Simulation summary

According to Boltzmann equation in the hybrid HSE06, HfTe4 (P4/mcc, no. 124) (temperature: 800) (remark: without scattering by electrons; metallic, and in good metals electrons carry most of the heat; the lattice part leaves out scattering by electrons, so may be too high) has a HSE06-BTE ⟨κ_l⟩ at 800 K of 1.32 W/mK, a lowest principal lattice thermal conductivity (LTC) at 800 K from an HSE06 phonon BTE calculation of 1.08 W/mK and a max-to-min anisotropy ratio of the phonon thermal conductivity at 800 K from HSE06 BTE calculations of 1.67.